Computed values

NiAl (Pm-3m), randomly placed interstitial C atoms, 11.8 per 100 lattice sites, begun on the site that a learned potential chose / r2SCAN on PBEsol geometries (remark: the interstitials may not be on their most stable site; many interstitials left their starting site; many defects may have changed form on relaxing; a cell changed shape, which a film might not allow) / g(EF), electronic density of states per atom at the Fermi level 0.35 states/(eV atom)
hexagonal Ru (ruthenium) (P63/mmc), freestanding 0.85 nm thick membrane with (0001) surface orientation, made, 4 atomic layers / PBEsol + non-self-consistent spin-orbit coupling on rescaled r2SCAN geometries / g(EF), electronic density of states per atom at the Fermi level 1.25 states/(eV atom)
cubic NiSi2 (nickel disilicide) (Fm-3m), freestanding 0.31 nm thick membrane with (111) surface orientation, made, 3 atomic layers, both faces Si-terminated and cut 0.78 Å above the next Ni layer / PBEsol on rescaled r2SCAN geometries / g(EF), electronic density of states per atom at the Fermi level 0.535 states/(eV atom)
Ta (Im-3m), randomly placed interstitial H atoms, 6.0 per 100 lattice sites / r2SCAN on PBEsol geometries / g(EF), electronic density of states per atom at the Fermi level 1.1 states/(eV atom)
cubic Ir (iridium) (Fm-3m), freestanding 1.09 nm thick membrane with (110) surface orientation, made, 8 atomic layers / r2SCAN (remark: a lower magnetic state may have been missed; magnetic here, unlike the bulk, perhaps spuriously; functionals differ widely on its moments) / g(EF), electronic density of states per atom at the Fermi level 1.03 states/(eV atom)
TiN (Fm-3m), randomly placed Al atoms on Ti sites, 2.9 per 100 lattice sites, or 6% of the Ti sites / PBEsol / g(EF), electronic density of states per atom at the Fermi level 0.39 states/(eV atom)
CuAl2 (I4/mcm), free-standing 1.98 nm thick (110) film, 19 atomic layers, both faces Al-terminated and cut 0.77 Å above the next Cu layer / RPBE on rescaled r2SCAN geometries / g(EF), electronic density of states per atom at the Fermi level 0.383 states/(eV atom)
hexagonal TaN (tantalum nitride) (P-6m2), freestanding 0.72 nm thick membrane with (0001) surface orientation, made, 5 atomic layers, both faces Ta-terminated, with 6.7 N atoms/nm² adsorbed in an ordered layer on the top face / PBEsol + non-self-consistent spin-orbit coupling on rescaled r2SCAN geometries / DOS(EF) normalised by the number of atoms in the conductor 0.501 states/(eV atom)